Relaxed structures from a DFT study of interstitial As at the 90° Shockley partial in Si (Fd-3m)

They can include metastable forms and reference structures, such as a clean host or a free molecule. Learned potentials proposed many of the starting structures, and made any amorphous part.

The defect in the dipole's cell (AsSi576, net moment 1 μB), relaxed in r2SCAN:
577
Lattice="18.8433 -18.9121 -0.0004 21.0148 18.9121 -0.0003 0 0 15.3992" pbc="T T T"
Si 16.462 -12.993 0.039
Si 23.09 -12.995 0.042
Si 18.674 -12.215 0.035
Si 25.262 -12.159 0.036
Si 11.97 -9.79 0.026
Si 7.477 -6.656 0.046
Si 9.706 -5.786 0.043
Si 30.917 3.582 0.041
Si 30.82 5.937 0.036
Si 33.029 6.749 0.038
Si 26.268 9.041 0.001
Si 28.502 9.858 0.028
Si 15.166 12.175 0.025
Si 21.757 12.204 0.031
Si 17.341 13.004 0.03
Si 23.972 12.992 0.042
Si 21.015 -16.155 0.093
Si 16.567 -15.351 0.076
Si 9.693 -3.371 0.064
Si 5.067 -2.751 0.101
Si 31.751 -2.822 0.05
Si 35.372 2.764 0.083
Si 8.652 2.897 0.126
Si 4.348 3.565 0.096
Si 17.244 15.358 0.076
Si 23.872 15.353 0.082
Si 19.422 16.161 0.083
Si 31.399 -0.486 0.22
Si 37.958 -0.392 0.166
Si 2.486 0.399 0.179
Si 35.705 0.408 0.209
Si 4.741 -0.396 0.253
As 27.262 0.4 0.365
Si 9.091 0.619 0.53
Si 11.357 0.629 1.425
Si 15.73 -0.394 1.695
Si 19.866 -3.561 1.842
Si 13.143 -3.469 1.824
Si 28.585 -2.913 1.835
Si 22.093 -2.768 1.842
Si 15.441 -2.74 1.823
Si 22.279 -0.412 1.825
Si 17.988 0.394 1.764
Si 24.5 0.367 1.785
Si 18.288 2.741 1.819
Si 25.012 2.701 1.806
Si 11.78 2.91 1.784
Si 27.353 3.439 1.794
Si 20.528 3.542 1.834
Si 13.994 3.599 1.803
Si 14.058 5.938 1.842
Si 21.94 -9.861 1.921
Si 15.299 -9.835 1.927
Si 28.522 -9.796 1.867
Si 17.528 -9.06 1.918
Si 24.136 -9.06 1.915
Si 30.726 -6.77 1.856
Si 17.547 -6.699 1.88
Si 24.139 -6.723 1.881
Si 26.347 -5.966 1.866
Si 19.775 -5.919 1.875
Si 32.897 -5.942 1.935
Si 13.086 -5.848 1.878
Si 26.383 -3.64 1.855
Si 28.749 -0.599 1.855
Si 27.383 5.838 1.887
Si 20.642 5.902 1.869
Si 16.264 6.705 1.864
Si 22.879 6.687 1.879
Si 9.691 6.799 1.86
Si 16.283 9.05 1.9
Si 22.907 9.052 1.914
Si 11.902 9.822 1.861
Si 25.138 9.838 1.926
Si 18.481 9.853 1.911
Si 18.441 12.208 1.948
Si 17.703 -16.146 2.009
Si 19.899 -15.356 2.01
Si 13.111 -13 1.974
Si 19.79 -13.002 1.967
Si 15.335 -12.205 1.962
Si 21.987 -12.211 1.963
Si 10.826 -9.011 1.954
Si 10.829 -6.611 1.958
Si 6.32 -5.889 1.976
Si 32.826 -3.597 1.98
Si 6.246 -3.517 2.013
Si 34.971 -2.745 1.998
Si 8.465 -2.649 2.025
Si 31.981 2.712 2.01
Si 5.445 2.765 2.031
Si 34.208 3.537 2.006
Si 7.573 3.66 2.038
Si 7.514 5.991 1.967
Si 29.626 6.653 1.954
Si 29.621 9.049 1.957
Si 25.111 12.21 1.96
Si 20.641 12.998 1.959
Si 20.535 15.355 2
Si 22.733 16.147 2.013
Si 1.416 -0.405 2.097
Si 34.546 -0.403 2.112
Si 39.024 0.407 2.086
Si 32.217 0.342 2.243
Si 5.81 0.419 2.201
Si 8.088 -0.312 2.388
Si 12.369 -0.303 3.421
Si 14.659 0.408 3.596
Si 12.02 -2.644 3.741
Si 19.023 -0.405 3.716
Si 25.604 -0.414 3.692
Si 21.256 0.405 3.748
Si 27.842 0.352 3.737
Si 14.999 2.751 3.72
Si 17.223 3.538 3.746
Si 23.896 3.523 3.741
Si 10.779 3.759 3.734
Si 18.638 -9.849 3.848
Si 25.225 -9.838 3.843
Si 20.85 -9.061 3.842
Si 27.422 -9.066 3.8
Si 14.171 -9.048 3.847
Si 27.417 -6.751 3.79
Si 14.191 -6.668 3.809
Si 20.869 -6.705 3.806
Si 29.632 -6.062 3.782
Si 16.443 -5.906 3.8
Si 23.08 -5.908 3.802
Si 29.625 -3.76 3.76
Si 23.164 -3.555 3.772
Si 16.533 -3.544 3.758
Si 18.788 -2.76 3.764
Si 25.378 -2.765 3.764
Si 21.615 2.749 3.755
Si 28.379 2.67 3.787
Si 17.331 5.894 3.783
Si 23.99 5.892 3.795
Si 10.786 6.064 3.773
Si 13.003 6.747 3.77
Si 19.547 6.694 3.796
Si 26.246 6.664 3.806
Si 26.264 9.047 3.846
Si 13.002 9.068 3.787
Si 19.577 9.053 3.83
Si 21.793 9.842 3.842
Si 15.196 9.852 3.821
Si 21.015 -16.158 3.942
Si 16.568 -15.351 3.928
Si 16.466 -12.991 3.891
Si 23.088 -13.001 3.893
Si 18.679 -12.208 3.886
Si 25.26 -12.169 3.888
Si 11.933 -9.846 3.878
Si 7.476 -6.653 3.898
Si 9.705 -5.784 3.894
Si 9.693 -3.37 3.915
Si 31.744 -2.861 3.932
Si 5.069 -2.752 3.949
Si 35.372 2.762 3.936
Si 30.727 3.385 3.908
Si 4.346 3.561 3.946
Si 30.725 5.802 3.892
Si 32.957 6.667 3.893
Si 28.499 9.862 3.88
Si 15.156 12.192 3.854
Si 21.758 12.203 3.878
Si 17.336 13.007 3.873
Si 23.973 12.991 3.889
Si 17.231 15.361 3.916
Si 23.874 15.351 3.929
Si 19.412 16.159 3.926
Si 37.917 -0.397 3.993
Si 2.49 0.397 4.026
Si 35.642 0.396 4.025
Si 8.653 2.898 3.975
Si 4.745 -0.396 4.101
Si 31.249 -0.583 4.274
Si 9.092 0.619 4.378
Si 11.357 0.631 5.275
Si 29.042 -0.628 5.402
Si 15.718 -0.395 5.555
Si 17.971 0.396 5.632
Si 24.583 0.405 5.628
Si 11.781 2.911 5.633
Si 28.525 -9.806 5.72
Si 30.735 -6.791 5.713
Si 17.55 -6.697 5.729
Si 24.156 -6.707 5.728
Si 13.08 -5.854 5.729
Si 19.781 -5.909 5.726
Si 26.361 -5.939 5.708
Si 19.877 -3.551 5.693
Si 26.414 -3.602 5.682
Si 13.138 -3.474 5.676
Si 28.628 -2.915 5.668
Si 15.434 -2.742 5.676
Si 22.108 -2.747 5.693
Si 22.343 -0.395 5.658
Si 18.287 2.743 5.67
Si 24.961 2.746 5.69
Si 20.529 3.545 5.684
Si 27.26 3.504 5.703
Si 13.995 3.601 5.653
Si 14.059 5.94 5.691
Si 20.64 5.904 5.719
Si 27.338 5.876 5.748
Si 16.265 6.706 5.709
Si 22.878 6.686 5.726
Si 9.693 6.792 5.712
Si 16.284 9.051 5.739
Si 11.907 9.806 5.716
Si 13.1 -13.015 5.82
Si 19.794 -12.999 5.816
Si 15.326 -12.21 5.809
Si 21.991 -12.206 5.812
Si 21.948 -9.853 5.77
Si 15.296 -9.84 5.775
Si 17.526 -9.059 5.767
Si 10.816 -9.023 5.804
Si 24.142 -9.049 5.763
Si 10.824 -6.619 5.807
Si 32.91 -5.969 5.791
Si 6.318 -5.888 5.827
Si 32.842 -3.634 5.841
Si 34.188 3.525 5.847
Si 7.515 5.987 5.818
Si 29.6 6.633 5.806
Si 29.612 9.037 5.805
Si 22.906 9.051 5.763
Si 25.136 9.84 5.775
Si 18.482 9.851 5.757
Si 18.442 12.206 5.79
Si 25.109 12.211 5.809
Si 20.642 12.996 5.806
Si 20.536 15.353 5.842
Si 17.706 -16.146 5.856
Si 19.902 -15.354 5.858
Si 6.245 -3.516 5.862
Si 34.979 -2.757 5.852
Si 8.464 -2.649 5.874
Si 1.409 -0.408 5.933
Si 39.012 0.403 5.909
Si 31.965 2.663 5.853
Si 5.447 2.763 5.88
Si 7.574 3.657 5.887
Si 22.734 16.144 5.858
Si 34.604 -0.41 5.99
Si 5.814 0.418 6.049
Si 32.311 0.313 6.136
Si 8.09 -0.312 6.237
Si 12.36 -0.303 7.273
Si 28.028 0.315 7.339
Si 25.73 -0.403 7.486
Si 14.647 0.411 7.45
Si 27.425 -9.058 7.646
Si 27.424 -6.74 7.632
Si 29.642 -6.063 7.631
Si 16.446 -5.904 7.648
Si 23.093 -5.895 7.647
Si 29.646 -3.761 7.603
Si 16.537 -3.542 7.607
Si 23.19 -3.539 7.614
Si 18.795 -2.755 7.613
Si 25.411 -2.748 7.596
Si 12.015 -2.645 7.591
Si 19.051 -0.402 7.561
Si 21.3 0.407 7.586
Si 28.402 2.66 7.602
Si 15 2.754 7.572
Si 21.604 2.756 7.615
Si 17.226 3.543 7.599
Si 23.868 3.545 7.623
Si 10.778 3.756 7.585
Si 17.33 5.9 7.634
Si 10.787 6.059 7.625
Si 13.004 6.741 7.623
Si 19.549 6.694 7.649
Si 13.006 9.061 7.642
Si 16.467 -12.989 7.737
Si 23.092 -12.998 7.741
Si 18.681 -12.204 7.733
Si 25.263 -12.164 7.737
Si 11.933 -9.847 7.726
Si 18.642 -9.845 7.695
Si 25.229 -9.832 7.691
Si 20.855 -9.054 7.689
Si 14.171 -9.048 7.695
Si 7.473 -6.655 7.747
Si 14.193 -6.668 7.657
Si 20.879 -6.696 7.653
Si 9.702 -5.787 7.743
Si 30.738 3.383 7.748
Si 30.727 5.799 7.738
Si 23.975 5.907 7.658
Si 26.226 6.685 7.673
Si 32.958 6.667 7.74
Si 19.576 9.053 7.68
Si 26.256 9.061 7.704
Si 15.205 9.831 7.67
Si 21.795 9.837 7.695
Si 28.496 9.859 7.729
Si 15.174 12.162 7.702
Si 21.758 12.199 7.727
Si 17.347 12.997 7.722
Si 23.972 12.988 7.741
Si 21.02 -16.157 7.788
Si 16.57 -15.348 7.772
Si 9.69 -3.372 7.764
Si 31.773 -2.889 7.79
Si 5.067 -2.752 7.798
Si 37.962 -0.396 7.844
Si 35.374 2.761 7.777
Si 8.652 2.896 7.825
Si 4.35 3.563 7.794
Si 17.25 15.35 7.761
Si 23.873 15.349 7.778
Si 19.427 16.156 7.773
Si 4.743 -0.397 7.943
Si 2.49 0.398 7.862
Si 35.71 0.404 7.876
Si 31.322 -0.605 8.148
Si 9.088 0.618 8.231
Si 11.351 0.63 9.129
Si 29.069 -0.612 9.155
Si 15.721 -0.394 9.398
Si 24.678 0.397 9.443
Si 26.438 -3.592 9.519
Si 13.138 -3.473 9.523
Si 19.889 -3.545 9.537
Si 28.654 -2.896 9.504
Si 15.434 -2.741 9.522
Si 22.124 -2.741 9.533
Si 22.406 -0.392 9.488
Si 17.977 0.398 9.47
Si 18.288 2.745 9.525
Si 24.984 2.743 9.538
Si 11.779 2.91 9.485
Si 20.53 3.546 9.548
Si 27.283 3.491 9.532
Si 13.993 3.601 9.505
Si 14.058 5.94 9.546
Si 15.301 -9.835 9.623
Si 21.953 -9.848 9.617
Si 28.526 -9.803 9.567
Si 17.531 -9.054 9.615
Si 24.148 -9.042 9.61
Si 30.741 -6.788 9.565
Si 17.556 -6.692 9.576
Si 24.165 -6.698 9.574
Si 32.929 -6.002 9.634
Si 13.08 -5.853 9.576
Si 19.788 -5.904 9.572
Si 26.371 -5.93 9.552
Si 20.639 5.905 9.576
Si 27.347 5.867 9.587
Si 16.265 6.706 9.564
Si 22.877 6.685 9.595
Si 9.693 6.794 9.561
Si 16.285 9.05 9.598
Si 22.905 9.051 9.622
Si 11.908 9.809 9.568
Si 18.484 9.849 9.61
Si 25.136 9.837 9.638
Si 18.446 12.202 9.644
Si 17.717 -16.142 9.698
Si 19.91 -15.35 9.703
Si 13.108 -13.008 9.666
Si 19.8 -12.995 9.662
Si 15.333 -12.205 9.656
Si 21.995 -12.201 9.659
Si 10.817 -9.022 9.652
Si 10.824 -6.619 9.655
Si 6.316 -5.887 9.676
Si 32.887 -3.679 9.675
Si 6.242 -3.516 9.712
Si 35.008 -2.767 9.695
Si 8.461 -2.649 9.724
Si 31.985 2.668 9.695
Si 5.444 2.764 9.73
Si 34.205 3.533 9.691
Si 7.572 3.657 9.738
Si 7.514 5.988 9.668
Si 29.606 6.633 9.653
Si 29.614 9.037 9.653
Si 25.107 12.21 9.666
Si 20.645 12.994 9.657
Si 20.541 15.35 9.693
Si 22.737 16.144 9.708
Si 1.433 -0.405 9.781
Si 34.675 -0.412 9.823
Si 39.051 0.411 9.756
Si 32.414 0.328 9.95
Si 5.803 0.417 9.899
Si 8.082 -0.313 10.087
Si 12.364 -0.303 11.121
Si 28.06 0.345 11.119
Si 25.77 -0.415 11.34
Si 14.653 0.409 11.297
Si 25.417 -2.752 11.431
Si 12.017 -2.644 11.44
Si 19.057 -0.404 11.393
Si 21.309 0.4 11.404
Si 28.428 2.672 11.437
Si 14.997 2.751 11.422
Si 17.22 3.542 11.45
Si 10.777 3.759 11.435
Si 18.647 -9.84 11.543
Si 25.231 -9.83 11.538
Si 20.86 -9.051 11.537
Si 27.428 -9.055 11.494
Si 14.175 -9.043 11.543
Si 14.195 -6.664 11.504
Si 20.883 -6.694 11.5
Si 27.43 -6.736 11.477
Si 29.645 -6.041 11.478
Si 16.446 -5.902 11.494
Si 23.097 -5.894 11.493
Si 29.666 -3.733 11.453
Si 16.537 -3.54 11.451
Si 23.192 -3.538 11.458
Si 18.795 -2.756 11.453
Si 21.627 2.747 11.469
Si 23.909 3.514 11.493
Si 17.329 5.899 11.487
Si 23.993 5.885 11.516
Si 10.786 6.063 11.475
Si 13.002 6.747 11.476
Si 19.546 6.696 11.502
Si 26.25 6.652 11.535
Si 13.003 9.069 11.498
Si 19.575 9.055 11.534
Si 15.203 9.837 11.529
Si 21.792 9.843 11.548
Si 21.016 -16.156 11.64
Si 16.589 -15.34 11.616
Si 16.478 -12.981 11.583
Si 23.091 -12.997 11.591
Si 18.689 -12.199 11.581
Si 25.262 -12.163 11.586
Si 11.938 -9.84 11.574
Si 7.474 -6.653 11.595
Si 9.704 -5.784 11.591
Si 9.69 -3.37 11.613
Si 31.832 -2.936 11.61
Si 35.401 2.771 11.616
Si 30.762 3.394 11.591
Si 4.348 3.563 11.645
Si 30.74 5.808 11.583
Si 32.969 6.675 11.586
Si 26.267 9.04 11.559
Si 28.499 9.862 11.577
Si 15.172 12.17 11.569
Si 21.756 12.204 11.581
Si 17.349 12.995 11.575
Si 23.971 12.992 11.594
Si 17.256 15.345 11.616
Si 23.871 15.353 11.632
Si 19.432 16.155 11.625
Si 5.066 -2.751 11.651
Si 38.002 -0.393 11.684
Si 2.485 0.398 11.725
Si 35.773 0.418 11.704
Si 8.652 2.897 11.675
Si 4.74 -0.396 11.801
Si 31.505 -0.641 11.907
Si 9.087 0.618 12.079
Si 29.304 -0.621 12.781
Si 11.353 0.629 12.976
Si 15.73 -0.394 13.243
Si 28.659 -2.833 13.345
Si 22.372 -0.403 13.32
Si 17.988 0.395 13.311
Si 24.638 0.363 13.27
Si 11.778 2.91 13.334
Si 28.524 -9.796 13.419
Si 30.731 -6.763 13.422
Si 17.553 -6.692 13.423
Si 24.165 -6.696 13.422
Si 19.782 -5.911 13.418
Si 26.379 -5.921 13.396
Si 13.085 -5.848 13.425
Si 19.878 -3.551 13.381
Si 26.444 -3.578 13.355
Si 13.142 -3.469 13.372
Si 22.11 -2.757 13.376
Si 15.44 -2.739 13.371
Si 18.288 2.743 13.37
Si 25.028 2.703 13.424
Si 27.356 3.431 13.414
Si 20.529 3.542 13.388
Si 13.992 3.599 13.354
Si 14.057 5.938 13.394
Si 20.642 5.902 13.422
Si 16.263 6.706 13.416
Si 22.879 6.686 13.437
Si 9.692 6.799 13.412
Si 11.903 9.827 13.421
Si 13.127 -12.989 13.513
Si 19.796 -12.996 13.514
Si 15.347 -12.195 13.502
Si 21.993 -12.203 13.509
Si 15.306 -9.827 13.471
Si 21.951 -9.849 13.467
Si 17.534 -9.053 13.462
Si 10.826 -9.012 13.5
Si 24.149 -9.04 13.458
Si 10.828 -6.612 13.503
Si 32.921 -5.979 13.502
Si 6.319 -5.888 13.527
Si 35.006 -2.764 13.547
Si 32.032 2.703 13.527
Si 34.239 3.553 13.528
Si 27.38 5.829 13.457
Si 7.514 5.991 13.518
Si 29.628 6.649 13.501
Si 29.62 9.047 13.499
Si 16.284 9.051 13.452
Si 22.907 9.052 13.468
Si 25.138 9.836 13.483
Si 18.482 9.852 13.463
Si 18.443 12.206 13.5
Si 25.11 12.21 13.513
Si 20.642 12.999 13.511
Si 17.708 -16.143 13.556
Si 19.904 -15.352 13.558
Si 32.869 -3.65 13.556
Si 6.243 -3.516 13.563
Si 8.463 -2.649 13.575
Si 1.418 -0.403 13.645
Si 34.76 -0.402 13.645
Si 39.028 0.408 13.63
Si 5.444 2.766 13.581
Si 7.572 3.66 13.588
Si 20.537 15.355 13.551
Si 22.734 16.148 13.563
Si 32.545 0.364 13.731
Si 5.807 0.419 13.751
Si 8.085 -0.312 13.938
Si 29.395 0.517 14.799
Si 12.367 -0.304 14.969
Si 14.658 0.408 15.144
Si 25.307 -0.675 15.236
Si 19.058 -0.403 15.242
Si 27.426 -9.044 15.344
Si 27.422 -6.721 15.332
Si 23.045 -5.968 15.346
Si 29.629 -6.002 15.332
Si 16.458 -5.892 15.346
Si 29.623 -3.68 15.305
Si 23.094 -3.639 15.311
Si 16.545 -3.533 15.302
Si 25.312 -2.963 15.296
Si 18.802 -2.754 15.305
Si 12.02 -2.645 15.289
Si 21.307 0.399 15.257
Si 21.617 2.747 15.308
Si 14.999 2.75 15.27
Si 28.704 2.774 15.285
Si 17.223 3.539 15.297
Si 23.887 3.527 15.317
Si 10.777 3.759 15.284
Si 17.33 5.896 15.335
Si 10.785 6.063 15.324
Si 13.002 6.745 15.322
Si 19.547 6.695 15.349
Si 13.003 9.067 15.342
Si 18.627 -9.861 15.395
Si 25.229 -9.825 15.39
Si 20.837 -9.084 15.388
Si 14.2 -9.014 15.394
Si 20.84 -6.739 15.351
Si 14.209 -6.644 15.355
Si 23.994 5.892 15.354
Si 26.253 6.655 15.374
Si 19.576 9.054 15.383
Si 15.2 9.84 15.382
Si 21.793 9.843 15.395
